Calculated properties

optB88-vdW predicts that CHfNTi (P4/mmm, No. 123) ((001) in-plane biaxial strain of +0.5%) has a volume per atom of 11 Å³/atom.
rigid-ion Morse (force field) gives Al2O6SrTi (R32, No. 155) a volume per atom of 11 Å³/atom.
PBEsol gives AgCoSn2 (Pmn21, No. 31) a volume per atom of 19 Å³/atom.
PBEsol predicts that AuNi2Sn (Ama2, No. 40) has a volume per atom of 14 Å³/atom.